Computed values

formula, space group, case, functional, remark, result
NaAlSi, P4/nmm, "neutral Na vacancy, 24-atom cell", LDA, doubtful, density of states within about 0.4 eV of the Fermi energy 0.181 states/eV per atom
Al3 Ru2, No. 139, "Ru-site As, 5.56% As-doped", HSE06, -, density of states within about 0.4 eV of the Fermi energy 0.185 states/eV per atom
Hf2 Pd1 Sb1 Ti4, No. 6, -, PBEsol, -, density of states within about 0.4 eV of the Fermi energy 1.085 states/eV per atom; polycrystalline shear modulus in the Voigt-Reuss-Hill approximation 60.58 GPa; Hill-averaged Young's modulus 157.7 GPa; frequency of the highest optical mode at Γ in the computed cell 309.9 cm^-1; excess enthalpy over a mechanical mixture of Pm3̄ Ti₆PdSb and Pm3̄ Hf₆PdSb 19.58 meV per atom; ν_H 0.302
Al3 As6 Ga1 In2, No. 1, "Al-site Zn (site 2 of 3), substitution level 1/12", HSE06, -, theoretical largest energy gap near the Fermi level 1.422 eV; theoretical energy gap between occupied and unoccupied states 0.000 eV
Cs1 Fe1 Mo2 O8, No. 147, "neutral Fe-on-Mo antisite defect, 36-atom supercell", GW (G0W0 from r2SCAN), not the ground state, theoretical largest energy gap near the Fermi level 3.133 eV; theoretical energy gap between occupied and unoccupied states 3.133 eV
Cd1 O2 Sn1, No. 1, "neutral Sn vacancy (site 1 of 3), 24 atoms per supercell, pure elements as reference", r2SCAN+D3(BJ), -, formation energy 6.0 eV
Ca2 F1 P1, No. 59, "(010) surface, 4.2 Å thick film", LAK, -, VBM depth below vacuum 2.6 eV
Cd1 Hg1 S3 Zn1, No. 5, -, PET-OMAD-S+D3(BJ) (machine-learned potential), -, incompressibility 61 GPa
Al2 Pd1, No. 62, "Pd-site Ag, substitution level 1/8", PBEsol, -, density of states within about 0.4 eV of the Fermi energy 0.251 states/eV per atom
Al1 Mg3 Zn8, No. 160, "Mg-site Ca (next to 1 Al, 3 Mg and 12 Zn), 16.7% Ca-doped", AM05, -, density of states within about 0.4 eV of the Fermi energy 0.326 states/eV per atom
6R-TaS₂, -, "S-site I (site 4 of 4), substitution level 1/16", r2SCAN+D3(BJ), -, length of lattice vector a 3.371 Å; length of lattice vector c 36.70 Å; mean dopant–neighbour distance over the 3 closest atoms 2.864 Å; per-atom volume change ΔV/V_0 4.411 %
Sb4SeTe5, Cm, -, HSE06+D3, -, theoretical largest energy gap near the Fermi level 0.472 eV; theoretical energy gap between occupied and unoccupied states 0.472 eV
As1 Fr1 K2, No. 225, "(110) surface, 11.7 Å thick film", r2SCAN+D4, -, VBM depth below vacuum 2.2 eV
Cu1 La1 Pd1 Sb2, No. 67, "Sb-site Bi (4-fold site), substitution level 1/12", r2SCAN, -, ΔE_sub 0.4 eV
C1 N4 Ti5, No. 139, "neutral C vacancy, 50-atom supercell", r2SCAN+rVV10, -, density of states within about 0.4 eV of the Fermi energy 0.390 states/eV per atom
Ag2 Bi1 In3, No. 42, -, SevenNet-l3i5 (machine-learned potential), -, E_form 0.0 eV per atom
Ag1 In2 Mn1 Se4, No. 121, "neutral In vacancy, 32-atom supercell", OFR2, -, density of states within about 0.4 eV of the Fermi energy 0.151 states/eV per atom; near-E_F spin polarization -29.62 %; total magnetic moment per cell 19.42 Bohr magnetons; largest local magnetic moment (spin contribution) 4.293 Bohr magnetons
In2GaTe2Se, I4mm, "(100) surface, 8.4 Å film", r2SCAN+D4, -, work function Φ 4.5 eV
Cu1 O1, No. 87, "neutral H at an interstitial site, 32-atom supercell, O-rich conditions", PBEsol, -, formation energy -0.1 eV
Al1 Pd4, No. 198, "Pd-site Ni (site 1 of 2), 3.12% Ni-doped", WC, -, density of states within about 0.4 eV of the Fermi energy 0.722 states/eV per atom
Hf2TiAl3, P63/mmc, "(10-10) surface, 4.6 Å film", PBEsol, -, E_surf 1.8 J m⁻²
Al4 Pt1 Rh3, No. 123, "(110) surface, 8.3 Å thick film", r2SCAN+SOC, -, work function Φ 4.9 eV
Bi1 Cl6 Cs1 Mn1, No. 149, "(112̄0) surface, 3.4 Å thick film", r2SCAN, -, largest local magnetic moment (spin contribution) 4.376 Bohr magnetons
SrSnS2, Pmn21, "(100) surface, 10.4 Å film", MS-B86bl, -, theoretical bandgap 0.7 eV
Al1 Fe1 La2 O6, No. 12, -, PBEsol+DMFT, not the ground state, largest local d moment surviving at long times in the paramagnet 4.677 Bohr magnetons; maximum instantaneous local moment of a d shell 4.707 Bohr magnetons
Al3 Ge2 Ni1 Ru4, No. 12, -, HSE06, -, average volume per atom 13 Å³/atom
Ni3 Pd1, No. 123, "(110) surface, 3.6 Å thick film", r2SCAN, -, magnetization M 0.7 μB per atom
As1 Cl1 Se1, No. 12, "ultrathin sheet, 1 layer thick", PBEsol+D3, -, VBM depth below vacuum 5.9 eV
SrHfO3, Pnma, "Y substituting for Sr, 1 in 8", MACE-MPA-0 (machine-learned potential), -, ΔE_sub -0.2 eV
Au1 Bi4 Pd2, No. 166, -, LDA, -, density of states within about 0.2 eV of the Fermi energy 0.416 states/eV per atom
L21 ScCu₂Al, -, "(110) surface, 4.3 Å thick film", rVV10, -, density of states within about 0.2 eV of the Fermi energy 0.534 states/eV per atom
ZrGa2-type TiAl₂, -, "Ti-site Mn, substitution level 1/12", MACE-MPA-0 (machine-learned potential), -, ΔE_sub 1.0 eV